Computed values

According to r²SCAN, the H$_{i}$[0] defect in NbCuAl in I4mm (27-atom cell) has a N(E) within ~0.4 eV of E$_F$ of 0.363 states/eV per atom.
According to HSE12s+SOC, the Pb$_{Al}$ defect in Rh$_3$Ga$_2$Al$_2$ in R$\bar{3}$m (1 in 8) has a N(E) within ~0.4 eV of E$_F$ of 0.342 states/eV per atom.
At the HSE level, P substituting for Se (3-fold site) in Pt4CuSe8 in R-3m (1 in 16) shows a N(E) within ~0.4 eV of E$_F$ of 0.161 states/eV per atom.
According to optB88-vdW, Ti substituting for Zr in Zr2Ir3PtSi4 in C222 (1 in 6) has a N(E) within ~0.4 eV of E$_F$ of 0.423 states/eV per atom.